Simulation summary

rubidium magnesium copper telluride RbMgCuTe2 (I-4m2), +2% uniaxial strain along [110] | r²SCAN | E(ε) − E(0) 0.905 meV atom⁻¹ | applied uniaxial stress (σ > 0 for tension) 0.500 GPa
SrSc2TiO6 (P4/mmm) | r²SCAN | cell volume per atom 12.5 Å³/atom
LiH2I (P21/m), -0.75% biaxial strain in the (001) plane | HSE06+BSE | binding energy of the lowest zero-momentum exciton 1.128 eV | photon energy of the first optically allowed exciton resonance 4.663 eV | index of refraction at 589 nm (excitons included) 2.006
Sc2CuO4 (I4/mmm) | RPA@r2SCAN (remark: doubtful: it includes the strain energy of another functional's geometry) | heat of formation -2.75 eV atom⁻¹
KRhSe2 (R-3m) | HSE06 | heat of formation -0.93 eV atom⁻¹
C10H2F2O2S2 (C2/c) | HSE06+D3 | electron effective mass m* 4.54 m₀
Cr-Pd-Ag compound CrPd2Ag (P4/mmm) | HSE06 | calculated band gap E_g 0.00 eV
Ag6NiO4 (P63mc) | PBE+U | largest single-site spin moment (m_max) 1.950 μB